Calculated properties

Within transition-state theory on r²SCAN+rVV10, the reaction Ru(tmm)(CO)3 → C7H5O3Ru* + H* (by C-H scission; Ru(tmm)(CO)3 = tricarbonyl(trimethylenemethane)ruthenium) at a full inhibitor layer of methanethiol (bound by MeSH → CH3S* + ½ H2; 6.3 per nm²), less one molecule per cell, on bare Ru(0001) (1.57 nm² cell, gas at 10 Pa) (remark: not checked against measurements; an unconfirmed saddle; assumes that the H is carried off; other bonds change too; the inhibitors move aside, over an unknown barrier; with estimated vibrations) is found to have a base-10 logarithm of the per-site net rate in s⁻¹ at 150 °C, assuming no competing reactions of -1.8, a base-10 logarithm of the per-site net rate in s⁻¹ at 250 °C, assuming no competing reactions of -1.7 and a base-10 logarithm of the per-site net rate in s⁻¹ at 350 °C, assuming no competing reactions of -1.6.
Within B3LYP-D4/C-PCM, the second transition state in the aqueous cleavage of the Si-O bond of SiH(SiH3)2-OH (a cluster model of silicon) by HF2⁻ (3 further explicit waters, etchant at 1 mol/L, associative path; at this point: Si-O breaks and 2 H transfers) is found to have a distance between the central Si and the leaving O of 2.015 Å and an abs(ν_imag) of 747 1/cm.
Within PBEsol on rescaled r²SCAN geometries, a free-standing 3.1 nm thick (111) film of Cu (Fm-3m) (15 atomic layers, with 9 H atoms/nm² adsorbed in an ordered layer on the top face) is found to have a DOS at E_F per conductor atom of 0.308 states/(eV atom).
Si on Al's site in alpha-Al2O3 (R-3c) (charge -1, no free-carrier scattering, 1e20 defects/cm³, 300 K, relaxation-time approximation) was studied in HSE06 (partly with r²SCAN force constants) + T-matrix and Boltzmann transport (remark: the same calculation in r2SCAN missed its lab check on dopants that give free carriers; the defect's scattering is probably a little low), where its upper cutoff frequency for 50% of the cumulative phonon thermal conductivity equals 3.9 THz and its mean free path below which phonons carry 50% of the heat equals 48 nm.
Cl on O's site in rutile GeO2 (P42/mnm) (charge +1, no free-carrier scattering, 1e20 defects/cm³) was studied in HSE06 (partly with r²SCAN force constants) + T-matrix and Boltzmann transport (remark: the same calculation in r2SCAN missed its lab check on dopants that give free carriers; the defect's scattering is probably a little low; rough, as an atom is too loosely held to be harmonic), where its mean phonon-defect scattering rate at 1.5 THz (force-constant perturbation only) equals 2.7 ns⁻¹, its mean phonon-defect scattering rate at 2 THz (force-constant perturbation only) equals 10 ns⁻¹, its mean phonon-defect scattering rate at 3 THz (force-constant perturbation only) equals 120 ns⁻¹, its mean phonon-defect scattering rate at 4 THz (force-constant perturbation only) equals 18 ns⁻¹, its mean phonon-defect scattering rate at 6 THz (force-constant perturbation only) equals 59 ns⁻¹ and its mean phonon-defect scattering rate at 8 THz (force-constant perturbation only) equals 53 ns⁻¹.
Within HSE06 on r²SCAN+rVV10 geometries, samarium-doped ZrO₂, antipolar orthorhombic phase (Pbca), 12.5% of cation sites doped, 3.12% of oxygen sites vacant as compensation (zero external stress, random alloy modelled by one Zr₂₈Sm₄O₆₂ SQS) (remark: not checked against measurements; a more distorted form of the stress-free polar phase is lower; 4f levels left out) is found to have a HOMO energy relative to the polar Pca2_1 phase, anion-aligned of -0.03 eV and a conduction-band-minimum shift from the polar Pca21 phase's value, anion-aligned of 0.15 eV.
A neutral C atom on Ge's site in chlorine-passivated germanium (001) surface with 2×1 periodicity (lateral cell area of 1.28 nm²) was studied in rev-vdW-DF2//r²SCAN+rVV10 (remark: r2SCAN+rVV10 missed its lab check), where its E_seg, 9th → 1st (outermost) layer (negative if favorable) equals 0.14 eV, its ΔE_seg (L9 → L2), <0 favourable equals -0.43 eV, its layer-9-to-layer-3 segregation energy, inter-row position, negative values favour segregation equals 0.30 eV, its energy change on moving the atom from the ninth to the third layer, beneath a dimer row equals -0.36 eV, its E_seg(9→4), inter-row site, negative = favourable equals 0.22 eV and its ΔE(9→4) under a dimer row, negative when favorable equals -0.31 eV.
Mo(CO)6 adsorbed on a full inhibitor layer of methanesulfonic acid (bound by MeSO3H → CH3SO3* + ½ H2; 5.9 per nm²) on bare Mo(110) surface (supercell area 1.54 nm², p_gas = 10 Pa) was studied in transition-state theory on optB88-vdW//r²SCAN+rVV10 (remark: not checked against measurements; with estimated vibrations), where its lg θ_eq for molecular adsorption at 250 °C, with no reactions considered equals -7.7.
Within RPBE//rev-vdW-DF2, the surface reaction cyclo[C(CH₂CH₃)CH₂CH₂CH₂CH]* → cyclo[C(CH₂CH₃)CH₂CH₂CHCH]* + H* on a δ-Ni₂Si(100) surface terminated by Ni (axes chosen so that b < a < c) (remark: not checked against measurements) is found to have a reaction energy relative to isolated adsorbed species, without coadsorbate interactions of 0.40 eV.
the elementary step NH* → H* + N* on the Ru/Si-terminated (110) surface of RuSi in the CsCl structure was studied in optB88-vdW//rev-vdW-DF2 (remark: the same calculation in rev-vdW-DF2 missed its lab check), where its intrinsic activation energy of the surface step, from the adsorbed reactant equals 1.42 eV.
Within rev-vdW-DF2, the band of the scissor of SiH2 bonded to C and Si (one mode per cell) at the reacting site after the step SiH3CH3(g) → SiH2CH3* + H* (at the two atoms of one dimer (bare Si and bare Si)) on silicon (001) (clean, 2x1 reconstruction) (A_cell = 2.4 nm²) (remark: not checked against measurements; the product may have lower forms) is found to have an integrated IR absorption intensity per cell, polarised along the surface normal of 0.2 km/mol.
Within rev-vdW-DF2, CH₄(ads) → CH₃(ads) + H(ads) on Ir(111) at a CH₃C precoverage of 5.8 nm⁻² (lateral cell area: 1.03 nm²) (remark: this method missed its lab check on clean surfaces' barriers) is found to have an intrinsic activation energy of the surface step, from the adsorbed reactant of 0.96 eV, an E_a of the reverse step, with the products adsorbed apart as the reference of 0.81 eV, an apparent activation barrier, referenced to the gas-phase reactant of 0.74 eV and a transition-state destabilisation relative to the clean surface, both energies referenced to the gas (positive = less stable) of 0.30 eV.